- MgZn5O6 (P3m1), -1% biaxial strain in the (0001) plane: DFT-PBEsol (0001) out-of-plane strain 1.027 %
- Nb4BPTe2 (P-3m1), +0.75% equibiaxial strain in (0001): DFT-PBE (0001) out-of-plane strain -0.836 %
- TaSi2C3 (P3m1), +1% biaxial strain in the (0001) plane: DFT-PBEsol (0001) out-of-plane strain -0.465 %
- Zr2W2C3 (zirconium tungsten carbide) (R3m), +0.5% equibiaxial strain in (0001): DFT (r2SCAN) (0001) out-of-plane strain -0.385 %
- KZn2BO3Cl2 (R32), -0.8% equibiaxial strain in (0001): DFT-PBEsol (0001) out-of-plane strain 1.142 %
- YScGaN3 (yttrium scandium gallium nitride) (P3m1), -2.4% equibiaxial strain in (0001): DFT-PBEsol (0001) out-of-plane strain 1.277 %
- Pt3SSe5 (P3m1), -1% equibiaxial strain in (0001): PBE+D3(BJ) (0001) out-of-plane strain 1.518 %
- Cd2PI (P3m1), -2.4% equibiaxial strain in (0001): rev-vdW-DF2 (0001) out-of-plane strain 1.318 %
- TiTa7Al2C6 (titanium tantalum aluminum carbide) (P3m1), -1.5% equibiaxial strain in (0001): DFT (r2SCAN) (0001) out-of-plane strain 1.087 %
- ordered PtSe1.5Te0.5 (P3m1), -2.4% equibiaxial strain in (0001): rev-vdW-DF2 (0001) out-of-plane strain 1.701 %
- ordered Cd0.2Zn0.8S (R3m), -1.2% equibiaxial strain in (0001): DFT-PBEsol (0001) out-of-plane strain 0.817 %
- Chevrel-phase LiMo6Se8, -1.5% equibiaxial strain in (0001): DFT-PBEsol (0001) out-of-plane strain 1.045 %
- MnNiP (manganese nickel phosphide) (P-62m), -1.6% equibiaxial strain in (0001): DFT-PBE (0001) out-of-plane strain 1.604 %
- ordered Hf0.2Zr0.4Ti0.4N (R3m), +1.5% equibiaxial strain in (0001): DFT-PBEsol (0001) out-of-plane strain -1.213 %
- Mo3InSe3 (molybdenum indium selenide) (P63/m), -2% equibiaxial strain in (0001): DFT-PBEsol (0001) out-of-plane strain 0.494 %
- Hf4C3N (R-3m), +1% equibiaxial strain in (0001): DFT-PBE (0001) out-of-plane strain -0.501 %
- Ta4Nb3C7 (tantalum niobium carbide) (R-3m), +1% equibiaxial strain in (0001): DFT-PBE (0001) out-of-plane strain -0.695 %
- Au6CdZrSe6 (gold cadmium zirconium selenide) (R3), +0.75% equibiaxial strain in (0001): DFT-PBEsol (0001) out-of-plane strain -0.556 %
- PbBi2TiO6 (lead bismuth titanium oxide) (R3), +2% equibiaxial strain in (0001): DFT-PBEsol (0001) out-of-plane strain -3.230 %
- MgI2 (magnesium iodide) (R-3m), -0.8% equibiaxial strain in (0001): PBE+D3(BJ) (0001) out-of-plane strain 0.438 %
- AlPO4 (P63mc), -1.2% equibiaxial strain in (0001): DFT-PBE (0001) out-of-plane strain 1.014 %
- CaMgTe2 (calcium magnesium telluride) (P3m1), +1.2% equibiaxial strain in (0001): DFT-PBEsol (0001) out-of-plane strain -1.568 %
- Bi2FeAlO6 (bismuth iron aluminum oxide) (R3), +0.75% equibiaxial strain in (0001): DFT-PBE (0001) out-of-plane strain -0.370 %
- In3AlGa2P3As3 (P31m), -0.5% equibiaxial strain in (0001): DFT-PBE (0001) out-of-plane strain 0.229 %